## GaAlZnSe₃Te (space group #1)
WC results
remark: doubtful: it includes the strain energy of another functional's geometry
excess enthalpy over a mechanical mixture of P1 ZnAl₂Se₃Te and P1 ZnGa₂Se₃Te: 1.528 meV per atom